Calculated properties

HSE06 ΔSCF on r2SCAN+rVV10 geometries run on amorphous SiO2 with 4.1 OH per nm², Si atom (in a molecule with no bond to the surface; bonded to O and 3 C) of intact adsorbed SiMe3(OMe), coverage 0.69 per nm² (remark: not checked against measurements; one small patch, and a learned potential made the glass; the surface is metastable, as it has a lower form) finished: core-level Si 2p3/2 binding-energy shift (relative to Si bonded to O and 3 C in gaseous SiMe3(OMe)) = -0.21 eV